Formula  Case  Functional  Remark  Result
Si(111), with one H on each top Si atom  etch step (*Si)Si(OH)3 + H2O(g) + NH3(g) → *SiH + NH3(g) + Si(OH)4(g) (H2O breaking the last Si-Si back bond, with NH3 as the proton's relay; once the site has reacted with 2 H2O), 1.15 nm² cell  rev-vdW-DF2//r²SCAN+rVV10  not checked against measurements  combined adsorption energy E<sub>ads</sub> of both molecules in the pre-reaction complex (negative if favourable) -1.05 eV
dissociation of adsorbed SiClOCH(CH<sub>3</sub>)<sub>2</sub> into SiOCH(CH<sub>3</sub>)<sub>2</sub>* and Cl* on Si-terminated C54 TiSi<sub>2</sub>(111)  -  RPBE//rev-vdW-DF2  not checked against measurements  reaction energy at infinite separation of the adsorbed species 0.43 eV
H abstraction from adsorbed SiH<sub>3</sub>OC(CH<sub>3</sub>)(CHC(CH<sub>3</sub>)(O)), giving SiH<sub>2</sub>OC(CH<sub>3</sub>)(CHC(CH<sub>3</sub>)(O))* + H*, on Cu(111)  -  harmonic transition-state theory on RPBE//rev-vdW-DF2  it probably has a faster way to split  base-10 logarithm of the per-site reverse rate constant in s⁻¹ at 300 °C and unit coverages 7.7; common logarithm of the reaction probability per molecule striking the surface from the gas at 300 °C -13.0
aqueous cleavage of the Sn-O bond of Sn(CH3)(OH)2-OSn(OH)2CH3 (a cluster model of a tin-oxo resist) by water (helped by NH3)  hydrolysis in 1 M etchant with 3 extra explicit solvent waters  ωB97M-V/SMD//B3LYP-D4  this method missed its lab check; includes the metal's uptake of water; the metal may hold too few waters; forms with a further bridge, which can be much lower, were left out  E<sub>elec</sub>(RC) rel. to isolated reactants -103.7 kJ/mol; ΔE<sub>el</sub>(separated reactants → product complex) -88.1 kJ/mol
tetragonal (P42/nmc) Hf0.5Zr0.5O2 with Al on 6.25% of the cation sites and compensating vacancies on 1.56% of the O sites  clamped to the polar phase's (111) plane at -2% biaxial strain, in its own lowest orientation, one quasi-random Hf15Zr15Al2O63 cell  HSE06 on r²SCAN+rVV10 geometries  not checked against measurements; the tetragonal cell is distorted, and is tetragonal only on average  calculated E<sub>gap</sub> (counting any defect levels) 5.63 eV
oxygen vacancy near the HfO<sub>2</sub>/Si(001) interface  Si(001)/a-HfO<sub>2</sub>, lower interface (#2), 4.2 Å into the HfO<sub>2</sub>, bonded to 3 Hf  HSE06 hybrid DFT  one site in one model; shallow levels aren't counted; the defect moves or rebonds away from this site; a lower structure may be missing  defect charge stable across the Si bandgap 2 e
an isolated pair of neutral S atoms  lowest electronic state found, spin-unrestricted  scalar-relativistic ωB97M-V  unlike r2SCAN's  net unpaired electron count at an internuclear distance of 0.4 Å 2; net unpaired electron count at an internuclear distance of 0.45 Å 2; net unpaired electron count at an internuclear distance of 0.5 Å 2; net unpaired electron count at an internuclear distance of 0.6 Å 2; net unpaired electron count at an internuclear distance of 0.7 Å 2
gas-phase reaction RhCl(CO)2 → RhCl(CO) + CO  -  r²SCAN-D4//PBE0-D3(BJ)  not checked against measurements; spin-orbit coupling is treated only roughly  reaction enthalpy at 298 K 223.0 kJ/mol